DFT results

LDA run on SnGeSi (P-3m1), neutral Si-on-Sn antisite, 24-atom cell finished: density of states within about 0.4 eV of the Fermi level = 0.196 states/eV per atom
r²SCAN run on AuCuIn₂Zr₂ (P4̄m2) (remark: doubtful: two programs disagree under PBEsol) finished: refractive index at 193 nm = 1.453
HISS run on ordered Ba₀.₅Ca₀.₅S (P6₃/mmc), (112̄0) slab, 4.2 Å slab finished: ionization potential = 4.9 eV
HSE06 run on Ag₂Cu₇ (P3̄1m) finished: density of states within about 0.4 eV of the Fermi level = 0.258 states/eV per atom
r²SCAN run on AgAl₃Co₂ (P4/mmm), (110) slab, 4.0 Å slab (remark: doubtful: it includes the strain energy of another functional's geometry) finished: surface energy = 1.7 J/m²
HSE06 run on Ge₆Ir₄Y (I4̄2m) finished: density of states within about 0.4 eV of the Fermi level = 0.210 states/eV per atom
r2SCAN+SOC run on Ba₄LaMg₅ (P4/mmm) (remark: doubtful) finished: density of states within about 0.2 eV of the Fermi level = 0.960 states/eV per atom
LDA run on ordered Mg₀.₆Zn₀.₄ (Immm), (100) slab, 6.6 Å slab finished: surface energy = 1.0 J/m²
GGA-PBEsol run on BaMnP (P4/nmm), (100) slab, 5.7 Å slab finished: mean distance to the nearest neighbour = 2.523 Å, distance between the film's outermost nuclei = 4.290 Å, shortest distance between two atoms = 2.219 Å
HSE06 run on karrooite (MgO₅Ti₂) (Cmcm), silver replacing titanium, 1 out of 12 finished: lattice constant a = 3.756 Å, lattice constant b = 9.736 Å, lattice constant c = 9.978 Å, mean distance from the doped site to its 6 nearest neighbours = 2.048 Å, change in volume per atom = 1.177 %
r2SCAN+SOC run on Ag₄Zn (C2/m) finished: density of states within about 0.4 eV of the Fermi level = 0.262 states/eV per atom
r2SCAN+D3(BJ)-ATM run on ordered HfS₀.₅Se₁.₅ (P2/m), bromine replacing sulfur, 1 out of 4 finished: substitution energy = 0.5 eV
r²SCAN run on AmOCl (P4/nmm), neutral Li interstitial, 24-atom cell (remark: doubtful) finished: density of states within about 0.4 eV of the Fermi level = 0.744 states/eV per atom, spin polarisation near the Fermi level = 100 %
HSE06 run on C₅Hf₂MoZr₂ (R3m), neutral molybdenum-on-zirconium antisite defect (site 2 of 2), 30 atoms per supercell, pure elements as reference (remark: doubtful: it includes the strain energy of another functional's geometry) finished: defect formation energy = 2.4 eV
HISS run on Y3Ge2 (P4/mbm), (100) surface, 7.5 Å film (remark: doubtful: it includes the strain energy of another functional's geometry) finished: surface energy = 1.3 J/m²
GGA-PBEsol run on NbO₂ (P1̄), (010) slab, 8.6 Å slab finished: work function = 4.4 eV
r²SCAN run on Sc4RhNi2Zn (R-3m), Ru substituting for Rh, 1 in 4 finished: lattice constant a = 4.533 Å, lattice constant c = 22.32 Å, mean distance from the doped site to its 8 nearest neighbours = 2.742 Å, change in volume per atom = -0.109 %
r²SCAN run on AsGaIn₂P₂ (I4̄m2), silicon replacing gallium, 1 out of 5 finished: substitution energy = 1.6 eV
HSE06+D3(BJ) run on AuClF (C2/c) finished: theoretical band gap = 0.0 eV
GGA-PBEsol run on AuCo₂Hf₂ (P4/mbm), (101) slab, 10.2 Å slab finished: theoretical band gap = 0.0 eV
GGA-PBEsol run on CrMo₂W (P4/mmm), (110) slab, 8.7 Å slab finished: surface energy = 3.2 J/m²
HSE06 run on GaNaO₂, (010)-oriented film, ≈7 Å thick, Na → Cu substitution at the outermost Na sites finished: theoretical band gap = 3.2 eV
vdW-DF-cx run on Ba₂O₄V (I4/mmm) finished: net moment = 0.1 μB per atom
r²SCAN run on CoGeMn (P6₃/mmc), nickel replacing germanium, 1 out of 12 finished: density of states within about 0.4 eV of the Fermi level = 0.528 states/eV per atom, spin polarisation near the Fermi level = -14.00 %, net spin moment of the cell = 52.81 μB, largest spin moment on one atom = 3.651 μB